rev-vdW-DF2 predicts that the reaction MoF6* + B* → MoF5* + BF* on Mo(321) precovered with 16.2 B per nm² (1.11 nm² cell) (remark: this method missed its lab check on clean surfaces' barriers; the search may have missed a lower arrangement of the layer) has a transition-state energy relative to the separately adsorbed reactants of 1.18 eV.